one nitrogen atom introduced into the amorphous Ti42Si8N50 structure, in one cell, at the most stable site, with nearby atoms Si 1.84, Ti 2.00, Ti 2.03, Ti 2.12, Ti 2.20 Å away by r2SCAN (remark: a learned potential made the glass) -> Bader charge Q_B of nitrogen -1.87 e, est. partial vol. of N 4.2 Å3, greatest distance moved by a host atom (one of the nitrogen atoms) 0.50 Å
zinc-blende SiC (3C, F-43m) with 3.7% Ge substitution on the C sublattice (1.8×10²¹ dopants/cm³), periodic array of neutral dopants, at the undoped r2SCAN lattice, no spin-orbit coupling by TASK on r2SCAN geometries (remark: not checked against measurements) -> M_rms·V_cell for dopant scattering of electrons (q = 0.96 Å⁻¹, states 0.89 eV from E_c) 63 eV Å³
Ruddlesden-Popper Ca2TiO4, (001) film at +2% biaxial strain, space group P42/ncm, the ideal Ruddlesden-Popper cell's axes a ≤ b by LDA (remark: not checked against measurements) -> length of lattice vector a 3.848 Å, b lattice parameter 3.848 Å, c lattice parameter 11.322 Å, cell volume divided by the number of formula units 83.83 Å3, average inter-octahedral bond angle at the shared anions 169.2 degrees
Ru (ruthenium) (space group P63/mmc, hexagonal), unsupported 1.07-nm-thick nanosheet with (0001) faces, made, 5 atomic layers, with 7.9 Cl atoms/nm² adsorbed in an ordered layer on the top face, 300 K, current along [11-20] by r2SCAN (remark: not checked against measurements; the adsorbed atoms are so close that they probably repel and overlap) -> width-normalized ballistic conductance 18.8 G₀/nm, ballistic Landauer conductance per cross-sectional area G/A 1.37 ×10¹⁵ S/m², area-normalized ballistic conductance relative to bulk 0.938, relative conductivity σ/σ_bulk (constant-τ approximation, same τ for both) 0.662, ballistic conductance relative to the clean film along the same crystal direction 0.774
V (vanadium) (space group Im-3m, cubic), bound vacancy–carbon pair, C next to 6 V, including the vacancy's formation, C taken from CH4 with release of H2 by r2SCAN+rVV10 on rescaled r2SCAN geometries (remark: not checked against measurements; run without spin, though r2SCAN would give the crystal moments) -> dissolution energy neglecting zero-point vibrations 2.30 eV, energy of dissolution (r2SCAN ZPVE included) 1.75 eV
amorphous Ga-Zn-O with Ga:Zn = 1:1, Zn atom (with a share of the trapped electrons; neighbours O at 1.98, 1.98 and 2.29 Å; nearest metal Zn at 2.51 Å; 2.93 Å from the defect) at interstitial H (charge -1; as a hydroxyl; nearest metals Ga at 2.3 Å, Zn at 2.5 Å, Zn at 2.8 Å, Zn at 2.9 Å and Zn at 3.0 Å) by r2SCAN ΔSCF (remark: not checked against measurements; a learned potential made the glass; metals trap two of the electrons, and in HSE06 such forms are almost never as stable as charge +1; includes a lasting rearrangement of the glass; without the cell's charged background, about 0.2 eV higher per unit of positive charge) -> core-electron binding energy shift ΔCEBE of Zn 2p from the Zn mean in the defect-free film 0.10 eV
gas-phase electron-impact dissociative ionization AlCl(NiPr2) + e⁻ → Cl⁺ + Al(NiPr2) + 2e⁻ by B2GP-PLYP-D3(BJ)//ωB97X-D3(BJ) (remark: not checked against measurements) -> 0 K thermochemical threshold energy 16.21 eV
tetragonal (P42/nmc) phase of HfO2 with cation-site V on 6.25% of cation sites and anion-site N on 3.12% of anion sites, stress-free, one quasi-random Hf30V2O62N2 cell by HSE06 (remark: the same calculation in r2SCAN+rVV10 missed its lab check; the tetragonal cell is distorted, and is tetragonal only on average; functionals disagree widely) -> average clamped static dielectric constant 41.1, lowest principal static dielectric constant at constant strain 20.1, intermediate principal clamped static permittivity ε^S 47.6, highest principal component of the static clamped-strain permittivity 55.8
CH2NH* dissociation to CH2* + NH* on TaSi2(10-12)-Si by r2SCAN+rVV10//rev-vdW-DF2 (remark: not checked against measurements; the surface itself rearranges) -> ΔE of reaction with adsorbates at infinite separation -1.01 eV
amorphous SiO2 with 4.1 OH/nm², reaction O-SiH2(NHtBu)* + H2O → O-SiH2(OH)* + tBuNH2 (co-reactant's ligand exchange; following O-H* + SiH2(NHtBu)2 → O-SiH2(NHtBu)* + tBuNH2; the grafted Si is bonded to one O of the surface), 1.45 nm² cell by rev-vdW-DF2//r2SCAN+rVV10 (remark: not checked against measurements; one patch of a glass that a learned potential made) -> binding energy before reaction (negative if bound) -0.45 eV, energy change on going from the separated reactants to the separated products -0.20 eV
AbA-CbC-stacked antiparallel bilayer with MoSe2 on top of WSe2, sites lettered from the bottom, anions in capitals, strained to a common lattice, in an applied vertical field D/ε0, positive upward, atoms held fixed, steps are vacuum above minus below, without the applied field's own drop by r2SCAN+rVV10 (remark: not checked against measurements) -> electrostatic potential step at D/ε_0 = -2 V/nm -2254.7 mV, electrostatic potential step at D/ε_0 = -1 V/nm -1143.7 mV, electrostatic potential step at D/ε_0 = -0.4 V/nm -477.2 mV, electrostatic potential step at D/ε_0 = 0 V/nm -33.2 mV, electrostatic potential step at D/ε_0 = 0.4 V/nm 410.9 mV, electrostatic potential step at D/ε_0 = 1 V/nm 1076.9 mV
non-crystalline InGaZnO4, O atom (bonded to 2 In and 1 Ga; 2.86 Å from the defect) at an O vacancy (charge +2; the missing O was bonded to 2 In and 1 Ga; nearest metals Ga at 2.1 Å, In at 2.5 Å, In at 2.5 Å, Ga at 2.6 Å and Ga at 3.3 Å) by r2SCAN (remark: such values missed their lab check; a learned potential made the glass) -> ¹⁷O QCC (C_Q) 5.05 MHz, EFG asymmetry parameter η 0.65
splitting of adsorbed IrF into iridium and fluorine adatoms on the (111) face of iridium already covered with 3.9 carbon atoms per square nanometer, 1.03 nm² cell by optB88-vdW//rev-vdW-DF2 (remark: the same calculation in rev-vdW-DF2 missed its lab check on clean surfaces' barriers; the saddle has no imaginary mode on a rigid slab; the layer rearranges into a higher form than its reference, and a lower one may exist; the search may have missed a lower arrangement of the layer) -> transition-state energy relative to the adsorbed reactant 1.66 eV, transition-state energy relative to the separately adsorbed products 0.31 eV, transition-state destabilisation relative to the clean surface, both energies referenced to the gas (positive = less stable) 0.31 eV
gas-phase reaction Ti(NMe2)3(OMe) → Ti(NMe2)2(OMe) + NMe2 by CCSD(T)//PBE0-D3(BJ) (remark: not checked against measurements) -> DH_298 (bond dissociation enthalpy) 338.6 kJ mol⁻¹
4H-silicon carbide, complex formed by a substitutional Cl impurity at the C site and a Si vacancy, 4H polytype, charge +1, spin 1, on the hexagonal site of Si and the quasi-cubic site of C, about Cs symmetry, nucleus: Cl with 3 Si at 2.26 to 2.29 Å, part of the defect, 3.05 Å from the atom with the most spin by HSE06 (remark: the isotropic part lacks core polarization; in a test radical the isotropic part was over 25% off the all-electron value) -> smallest-magnitude principal value of the ³⁵Cl hyperfine tensor -9.38 MHz, intermediate-magnitude principal value of the ³⁵Cl hyperfine tensor -9.53 MHz, ³⁵Cl HFC tensor principal component (largest in magnitude) -9.89 MHz
ZrN (zirconium nitride) (space group Fm-3m, cubic), neutral N vacancy, rich limits set by the pure elements or spontaneous vacancies, ignoring other compounds by optB86b-vdW on r2SCAN geometries (remark: not checked against measurements) -> defect formation energy (Zr-rich) 0.00 eV, defect formation energy (N-rich) 2.82 eV
HfSiO4 (hafnium silicate) (space group I41/amd, tetragonal), O vacancy, net spin 0 μB at charge -2 and 1 μB at charge -3 by DD-r2SCAN + one-dimensional multiphonon theory with HSE06 coupling (remark: the spin is unsure; a lower electronic state was found; the repulsion is overstated; such values missed their lab check badly, and real capture can be far faster) -> electron capture cross section by direct multiphonon emission at room temperature for the defect in charge state -2 7.2e-23 cm²
the gas-phase reaction RhCp(vtms)(CO) → RhCp(vtms) + CO, vtms: vinyltrimethylsilane by ωB97M-V//PBE0-D3(BJ) (remark: not checked against measurements) -> DH_298 (bond dissociation enthalpy) 151.7 kJ mol⁻¹, reaction Gibbs free energy at 298 K and 1 bar 108 kJ mol⁻¹, reaction Gibbs free energy at 500 K and 1 bar 77 kJ mol⁻¹, reaction Gibbs free energy at 700 K and 1 bar 46 kJ mol⁻¹
SiF3-OSi(NH2)3 + F⁻ reaction in water (Si–O cleavage, silicon oxynitride cluster model), 3 further explicit waters, etchant at 1 mol/L, associative path by LC-ωPBE-D3(BJ)/SMD//B3LYP-D4 (remark: this method missed its lab check) -> Gibbs energy change ΔG for forming the prereaction complex from the separated reactants at 25 °C 41.6 kJ mol⁻¹, Gibbs free energy at 25 °C of adduct intermediate Int1 referenced to the infinitely separated reactants -19.8 kJ mol⁻¹, ΔG‡(TS2) with respect to the separated reactants for Si–O bond formation at 25 °C 10.2 kJ mol⁻¹, Gibbs energy ΔG of the 2nd intermediate (addition complex) relative to the infinitely separated reactants at 25 °C -9.7 kJ mol⁻¹, free energy of the third activated complex (H transfer) relative to the sum of the individual reactant free energies at 25 °C -10.0 kJ mol⁻¹, relative Gibbs energy of intermediate 3 (adduct, 25 °C, separated reactants = 0) -29.3 kJ mol⁻¹
3C-SiC:Sn (F-43m, 0.926% of C sites, [Sn] = 4.5×10²⁰ cm⁻³), periodic array of neutral dopants, at the undoped r2SCAN lattice, no spin-orbit coupling by LAK on r2SCAN geometries (remark: not checked against measurements) -> calculated centre of gravity of the impurity band in the band gap above the top of the valence band 0.84 eV, calculated onset of the in-gap impurity band (VBM set to zero) 0.78 eV, calculated E_top − E_VBM for the impurity band in the gap 0.90 eV, filling factor of the impurity band within the energy gap 100 %, weight of the in-gap impurity states on the Sn site 33 %, fraction of the in-gap impurity band localized on the nearest neighbors of Sn 20 %
Cl on O's site in a stack of monoclinic HfO2(001) between TaC(001) electrodes, 2.3 Å from the electrode's outer plane at interface 1, at a site bonded to 2 Hf + 1 Ta, 7.5×10¹³ per cm² by LAK (remark: one site in one model) -> number of electrons the electrode gains from the defect, from Bader analysis 0.50, Bader charge on Cl -0.72 e
Ta (tantalum) (space group Im-3m, cubic), Ta-site Au at the energy barrier top for 1/2[1-11] shear on (110) by r2SCAN -> Bader charge of Au at the site nearest the fault plane -1.61 e, d_NN(Au), site closest to fault plane 2.821 Å, QTAIM charge of Au at a site remote from the fault -1.64 e, nearest-neighbor distance of Au far from the fault 2.902 Å, relaxation volume at a bulk-like site far from the fault plane -1.9 Å3
Al(NMe2)3 adsorbed on bare NiAl(110), coverage 1.08 per nm², intact by r2SCAN+rVV10 (remark: this method missed its lab check; counts from the monomer, though the vapour can be largely dimers) -> adsorption energy, defined as E(adsorbate/surface) − E(surface) − E(free adsorbate) -2.78 eV
gas-phase reaction SiMe3(OEt) + NH3 → SiMe3(NH2) + EtOH by transition-state theory on r2SCAN-D4//PBE0-D3(BJ) (remark: not checked against measurements; the barrier from the reactants' complex may be much higher) -> base-10 logarithm of the per-molecule reaction rate in s⁻¹ at 200 °C and p(co-reactant) = 100 Pa -13.1, base-10 logarithm of the per-molecule reaction rate in s⁻¹ at 300 °C and p(co-reactant) = 100 Pa -10.4, base-10 logarithm of the per-molecule reaction rate in s⁻¹ at 400 °C and p(co-reactant) = 100 Pa -8.6